Simulation summary

With DFT-PBEsol, we obtain for a sheet of Ga$_4$Al$_2$Se$_5$S a mean NN distance of 2.402 Å, a vertical height h between the lowest and highest atoms of 4.879 Å, a cell length a of 6.433 Å, a cell length b of 6.436 Å, a mean separation ⟨d⟩ between aluminum and its 4 closest neighbors of 2.428 Å and a mean separation ⟨d⟩ between gallium and its 4 closest neighbors of 2.466 Å.
Calculations on the (100) face of Ag$_3$CsS$_2$ (space group C2/m) (7.3 Å slab) with DFT-PBEsol yield an EA of 3.18 eV.